Simulation summary

According to DFT-HSE06, a cobalt atom occupying an aluminum site (Co(Al)) in melt-quenched amorphous Al50N50 (remark: this method failed its lab check in oxides; a learned potential made the glass; often metastable) has a σ[ε(-1/-2)] over sites, level referenced to the VBM of 0.43 eV.